r2SCAN on r2SCAN+rVV10 geometries predicts that the reaction Ge-S + HBr → Ge-Br + H-S of one molecule with one Ge-S bond in vitreous GeS2 (attack on the Ge of an GeS4 unit at one 2.21 Å bond chosen for a low saddle point, leaving S shared by 2 Ge with a bridging angle of 99°) (remark: the same calculation in r2SCAN+rVV10 missed its lab check on reaction energies; a learned potential made the glass; the attacked bond doesn't fully break) has an energy change on reaction, starting from the free gas and the gas-free glass (negative when favoured) of 0.09 eV. DD-PBE0 on HSE06 geometries gives the Sr-Ti pair (Sr_Hf–Ti_Hf) in HfO4Zr in Pc (polar orthorhombic phase, Hf and Zr in alternate (001) planes, charge -1, spin 1/2, about C1 symmetry, nucleus: Zr with 7 O at 2.02 to 2.40 Å, 2.1 Å from the atom with the most spin) (remark: this charge is never the stable one; the isotropic part is numerically unsure by about 3 MHz; the isotropic part lacks core polarization) an isotropic ⁹¹Zr HFCC of 12.7 MHz. HSE06 on r2SCAN geometries gives Zn2SnO4 (P4122) with 12.5% Sb substitution for Zn (3.1×10²¹ cm⁻³) (dopants: neutral and periodic, site neighbors: 4 O, lattice: undoped r2SCAN, site symmetry: 2, SOC: off) (remark: not checked against measurements; its carriers are neither clearly free nor bound) a valence-band shift ΔE_v relative to the undoped crystal, aligned at the host cores of -0.077 eV, an unfolded spectral weight of the valence band maximum of 84 % and a Sb character of the VBM of 0.5 %. r2SCAN molecular dynamics predicts that one impact of a neutral 50 eV Ar atom on bare Cu(111) (incident at 75° from the normal, on a line that passes 1.76 Å from Cu at the top and 1.16 Å from Cu at the top, slab at 0 K, depths below the host's highest atom, negative above it) (remark: one trajectory, not a mean) has a projectile d_NN (t = 145.6 fs) of 4.38 Å. optB86b-vdW gives monolayer ZrSSe on monolayer SnS2, S-Zr-Se from the bottom, in the stacking halfway between AbC AbC and AbC BcA (sites labeled bottom to top, uppercase for anions and lowercase for cations, strained to the same lattice parameter) (remark: not checked against measurements; sensitive to the choice of valence shells) a total energy relative to the AbC AbC-stacked bilayer of 24.33 meV per unit cell and a vdW gap d_vdW (atomic plane to atomic plane) of 3.074 Å. LAK on r2SCAN geometries predicts that an O atom (bonded to 3 Ga; 3.04 Å from the defect) at an O vacancy holding one H (charge -1; as H on metal; the missing O was bonded to 3 Ga and 1 Zn; nearest metals Ga at 1.6 Å, Ga at 1.7 Å, Ga at 2.3 Å, Zn at 2.6 Å and Ga at 3.4 Å) in non-crystalline Ga-Zn oxide of metal composition Ga:Zn = 5:1 (remark: such values missed their lab check; a learned potential made the glass; metals trap two of the electrons) has an electric quadrupole coupling constant C_Q of the O-17 nucleus of 5.82 MHz. r2SCAN-D4//ωB97X-D3(BJ) predicts that the ScBrF2···HF precursor complex on the gas-phase protolysis pathway to ScF3 + HBr (singlet state) (remark: not checked against measurements) has a relative enthalpy ΔH at 298 K (isolated reactants taken as zero) of -84.4 kJ/mol. DD-r2SCAN gives a substitutional Se impurity at the O site (Se_O) in bixbyite In2O3 in Ia-3 (total magnetic moment 0 μB for q = +2 and 1 μB for q = +1) (remark: one charge is never the lowest (negative U)) a ΔQ (+2/+1) of 4.96 amu^½ Å and a maximum ionic displacement between the +2 and +1 charge states of 0.34 Å. r2SCAN+rVV10 predicts that Zr on Mo's site beside an adatom of H in free-standing monolayer 2H-MoTe2 (remark: the same atoms are lower as another defect; a lower bound, as the guest's own compounds aren't counted; not checked against measurements) has an E^f[X⁰] in the Mo-rich limit, with μ(Zr) from hcp Zr and μ(H) from H2(g) of -0.67 eV and an E^f[X⁰] in the Te-rich limit, with μ(Zr) from hcp Zr and μ(H) from H2(g) of -1.33 eV. LAK on r2SCAN+rVV10 geometries gives 2H-WSe2 (P63/mmc) with O on 1% of the Se sites (3.2×10²⁰ cm⁻³) (bulk layered crystal, periodic array of neutral dopants, at the undoped r2SCAN+rVV10 lattice, no spin-orbit coupling) (remark: not checked against measurements) a conduction band velocity renormalization v/v_undoped at the nominal Fermi level for one electron per dopant (corrected for Brillouin-zone folding) of 0.97, a spectral weight retained by the unfolded CB at the energy that one electron per dopant would fill it to of 98 %, an O-derived fraction of the conduction band (CB) at the nominal Fermi level for one electron per impurity of 0.2 % and a conduction-band character from the original atom on the dopant site before substitution, at the one-electron-per-dopant Fermi level of 0.4 %. transition-state theory on r2SCAN-D4//PBE0-D3(BJ) gives the gas-phase reaction AlH2(SiH3) → AlH + SiH4 (remark: not checked against measurements) a log10(k∞/s⁻¹) at 300 °C of -2.7 and a log10(k∞/s⁻¹) at 400 °C of -0.5. r2SCAN + Kubo-Greenwood on PBEsol geometries gives antisite disorder in Cr3Si in Pm-3n (long-range order 0.75, with 1 for full order and 0 for random, initialized ferromagnetically, frozen ions, averaged over crystal directions) (remark: not checked against measurements; some moments ended antiparallel, which may not be the lowest order; this functional tends to overestimate metals' moments) a single-spin-channel residual resistivity ρ_0 (spin parallel to the initial magnetisation) of 210 μΩ cm and a single-spin-channel residual resistivity ρ_0 (spin antiparallel to the initial magnetisation) of 200 μΩ cm. DD-PBE0 on HSE06 geometries gives the Al-Ta pair (Al_Hf–Ta_Hf) in monoclinic HfO2 in P2_1/c (charge -1, spin 1/2, about C1 symmetry, nucleus: Al with 6 O at 1.85 to 2.10 Å, part of the defect, 3.76 Å from the atom with the most spin) a ²⁷Al quadrupolar coupling constant of -2.82 MHz and a ∫(ρ↑ − ρ↓) dV over the atom's Voronoi cell of 0.001 electrons. r2SCAN+rVV10 gives a surface Si atom (bonded to 3 Si, and to Si of the adsorbate; 1.0 Å below the adsorbate-free surface's top heavy atom) beside reacted SiMe3Cl (split into C3H9Si (on Si) and Cl (on Si)) on clean Si(111) 2×2, adatom/rest-atom reconstructed (coverage = 0.65/nm2) (remark: the real surface's full reconstruction is left out; other products may be lower) a d(Si–Si) of 2.34 Å and a bond length from surface Si to adsorbate Si of 2.39 Å. r2SCAN meta-GGA predicts that an In atom (bonded to 6 O; 3.62 Å from the defect) at interstitial H (charge -1; as a hydroxyl; nearest metals Zn at 2.4 Å, Zn at 2.5 Å, Ga at 2.9 Å, Ga at 3.2 Å and In at 3.3 Å) in amorphous In-Ga-Zn-O (In:Ga:Zn = 3:1:2) (remark: not checked against measurements; a learned potential made the glass; it may ionize in a larger cell; metals trap two of the electrons, and in HSE06 such forms are almost never as stable as charge +1; includes a lasting rearrangement of the glass; without the cell's charged background, about 0.2 eV higher per unit of positive charge; with the core hole its sign may differ) has an initial-state In 1s core-level binding energy shift relative to the In average in the defect-free film of -0.55 eV and an initial-state ΔBE(In 1s) vs. the same atom without the defect of -0.08 eV. HSE06 hybrid DFT gives substitutional W (W_Ge) in Ge-I (at the measured lattice, charge 0, spin 1, about Td symmetry, nucleus: Ge with 3 Ge at 2.45 Å and 1 W at 2.48 Å, 2.48 Å from the atom with the most spin, mean of 4 alike) a ∫(ρ↑ − ρ↓) dV over the atom's Voronoi cell of 0.003 electrons, a N_s↑ − N_s↓ in the atom's PAW sphere of -0.010 electrons, a N_p↑ − N_p↓ in the atom's PAW sphere of -0.037 electrons and an atomic d spin population ρ_d (PAW sphere) of 0.014 electrons. r2SCAN meta-GGA predicts that Al diffusion along the Σ3(112)[1-10] symmetric tilt GB in fcc Ir (remark: this method missed its lab check) has an activation energy for diffusion along [1-10] (including any defect formation energy) of 2.99 eV and an activation energy for diffusion along [11-1] (including any defect formation energy) of 3.25 eV. r2SCAN meta-GGA gives Hf solute at the bcc Mo Σ5 (001) twist grain boundary (preferred segregation site, areal solute density 1/0.99 nm⁻²) a minimum Hf-Mo distance from the solute of 2.75 Å, a net atomic charge of the Hf solute (Bader) of 1.29 e and a Voronoi cell volume of the Hf solute of 18.3 Å³. DD-RSH-CAM gives Mo at an interstitial site (Mo_i) in Ge4SSe3 in P-1 (chemically ordered alloy) (remark: a lower state may be missing; a further charge may be stable; this method missed its lab check) a most positive stable charge state of 3 e. harmonic transition-state theory on rev-vdW-DF2 predicts that adsorbed (CH3)2NNH2 → adsorbed CH3N(CH2)NH2 + adsorbed H on Rh(111) bearing 2.5 Me-amd ligands per nm² (1.57 nm² cell, Me-amd: N,N'-dimethylacetamidinate) (remark: this method missed its lab check on clean surfaces' barriers; may be too fast, as any rise to the separated fragments isn't counted) has a log10(k_1/s⁻¹), forward step, T = 200 °C of 7.7, a log10(k_1/s⁻¹), forward step, T = 300 °C of 8.6 and a log10(k_1/s⁻¹), forward step, T = 400 °C of 9.3. DD-r2SCAN predicts that the Cl-Nb pair (Cl_O–Nb_Zr) in m-O2Zr (minimum-energy configuration at every charge state) (remark: not checked against measurements) has a defect relaxation volume in charge state -1 at E_F = E_VBM of 5.4 Å³ and an Ω_rel for q = -1 with E_F at the conduction-band minimum of 5.1 Å³. r2SCAN meta-GGA gives an O atom (bonded to 1 In and 3 Zn; 3.52 Å from the defect) at an O vacancy with one H 2.2 Å away (charge -1; as H on metal; the missing O was bonded to 1 In, 1 Ga and 1 Zn; the metals nearest to the vacant site are In at 1.6 Å, Ga at 1.7 Å, Zn at 2.5 Å, Zn at 2.7 Å and Ga at 3.7 Å) in amorphous-phase InGaZnO4 (remark: not checked against measurements; a learned potential made the glass; metals trap two of the electrons, and in HSE06 such forms are almost never as stable as charge +1; without the cell's charged background, about 0.2 eV higher per unit of positive charge; with the core hole its sign may differ) an initial-state O 1s core-level binding energy shift relative to the O average in the defect-free film of -0.54 eV and an initial-state ΔBE(O 1s) vs. the same atom without the defect of -0.08 eV. HSE06+D3(BJ) gives interstitial O near the interface of amorphous HfO2 on monolayer MoS2 (0.1 Å into the monolayer MoS2 from interface 2, bonded to 3 Hf at charge +2, bonded to 3 Hf at charge -2) (remark: one site in one model; a metastable level; includes a wider rearrangement of the stack; the defect moves or rebonds away from this site; this method missed its lab check) an E(+1/0) − E_V, with E_V of amorphous HfO2 of 1.01 eV and a conduction band minimum of amorphous HfO2 minus the (+1/0) charge transition level of 4.55 eV. rev-vdW-DF2 predicts that the band of the antisymmetric C-H stretch of CH3 bonded to C (mixed with the antisymmetric C-H stretch of CH2 bonded to C and Zn; 2 modes per cell) at the reacting site after the step O-SiMe3* + ZnEt2 → O-ZnEt* + SiMe3Et (earlier: SiMe3(NMe2) binds at O-H and loses NMe2 as HNMe2) on hydroxylated α-Al2O3(0001) with a bridging OH density of 15.3 nm⁻² (cell area 1.4 nm²) (remark: not checked against measurements; the product may have lower forms) has an infrared intensity I_⊥ (per cell, field perpendicular to the surface plane) of 58 km/mol.